Calculated properties

Pd$_{6}$KB$_{2}$ [P-31m] by r2SCAN -> calculated band gap 0.00 eV
SrAgN [P4$_{2}$/mmc] by PBE -> calculated band gap 0.00 eV
ordered K$_{0.5}$Na$_{0.5}$AlTe$_{2}$ [I422] by r2SCAN -> calculated band gap 1.97 eV
Ga$_{2}$MgTe$_{4}$ [I-4] by HSE06 -> calculated band gap 2.04 eV
orthorhombic indium vanadate by HSE06 -> calculated band gap 4.70 eV
Th4C3N [Pm-3m] by r2SCAN -> calculated band gap 0.00 eV
MgPb$_{2}$TeO$_{6}$ [R3] by HSE06 -> calculated band gap 3.97 eV
YSr$_{2}$SbO$_{6}$ [Fm-3m] by HSE06 -> calculated band gap 5.58 eV
chalcopyrite cadmium silicon phosphide by HSE06 -> calculated band gap 2.02 eV; vs measured: band gap = 2.2 eV (chalcopyrite, 0 K)
AcHO [P4$_{2}$/mmc] by HSE06 -> calculated band gap 4.01 eV
Rb$_{3}$GeS$_{3}$ [C2/m], start: r²SCAN by GW (G0W0@r2SCAN) -> calculated band gap 4.28 eV
Al$_{2}$Zn$_{2}$AgIr$_{3}$ [P4/mmm] by r2SCAN -> calculated band gap 0.00 eV
CaAgSb [P63mc] by HSE06 -> calculated band gap 0.56 eV
HgGaF4 [P21/c] by r2SCAN -> calculated band gap 3.43 eV
Sr$_{3}$Se$_{2}$O$_{6}$Cl$_{2}$ [C2] by TASK -> calculated band gap 5.61 eV
TaLiS$_{3}$ [R3c] by DD-r2SCANH with spin-orbit coupling -> calculated band gap 1.44 eV